First-principles data

At the r2SCAN+rVV10 level, AgFeTe4Zn2 (space group I-42m) shows a largest atomic moment of 3.54 μB, a magnetisation of 0.00 T and a lead of parallel spins over the best other order of -118.4 meV per magnetic atom.
At the r²SCAN level, RbGdRuH6 (space group F-43m) shows a largest atomic moment of 6.98 μB, a magnetisation of 0.77 T and a lead of parallel spins over the best other order of 2 meV per magnetic atom.
According to r2SCAN+rVV10, ZnFeAuSe3 (space group P1) has a largest atomic moment of 3.47 μB, a magnetisation of 0.00 T, a size of the spin polarisation at Fermi level of 44 % and a lead of parallel spins over the best other order of -240 meV per magnetic atom.
According to r2SCAN+rVV10, N6P3Ti (space group P2_1) (remark: the magnetic order is undecided) has a largest atomic moment of 0.76 μB, a magnetisation of 0.11 T and a lead of parallel spins over the best other order of 1 meV per magnetic atom.
At the r²SCAN level, Ca4O3 (space group P-3) (remark: the magnetic order is undecided) shows a largest atomic moment of 0.06 μB, a magnetisation of 0.02 T and a size of the spin polarisation at Fermi level of 2 %.
According to r2SCAN+rVV10, GdNbSiN4 (space group C2/c) has a largest atomic moment of 6.89 μB, a magnetisation of 0.00 T and a lead of parallel spins over the best other order of -2 meV per magnetic atom.
According to r²SCAN, Sr7LaTi2V6O24 (space group Amm2) has a largest atomic moment of 1.04 μB, a magnetisation of 0.18 T, a size of the spin polarisation at Fermi level of 100 % and a lead of parallel spins over the best other order of 5 meV per magnetic atom.
According to r2SCAN+rVV10, MnS2Sn (space group P-3m1) has a largest atomic moment of 4.32 μB, a magnetisation of 0.00 T, a size of the spin polarisation at Fermi level of 0.00 % and a lead of parallel spins over the best other order of -33 meV per magnetic atom.
At the r2SCAN+rVV10 level, BiFeInTe4 (space group P-1) shows a largest atomic moment of 3.09 μB, a magnetisation of 0.00 T and a lead of parallel spins over the best other order of -280 meV per magnetic atom.
At the r2SCAN+rVV10 level, Ir2Pd2S5 (space group P1) (remark: the magnetic order is undecided) shows a largest atomic moment of 0.33 μB, a magnetisation of 0.00 T, a size of the spin polarisation at Fermi level of 6 % and a lead of parallel spins over the best other order of -4 meV per magnetic atom.
At the r2SCAN+rVV10 level, CoGa2S4 (cobalt thiogallate) (space group P-3m1) (remark: the magnetic order is undecided) shows a largest atomic moment of 2.43 μB and a magnetisation of 0.00 T.
At the r2SCAN+rVV10 level, SnMoN (space group P4/nmm) (remark: the magnetic order is undecided) shows a largest atomic moment of 0.82 μB, a magnetisation of 0.30 T, a size of the spin polarisation at Fermi level of 12 % and a lead of parallel spins over the best other order of 2 meV per magnetic atom.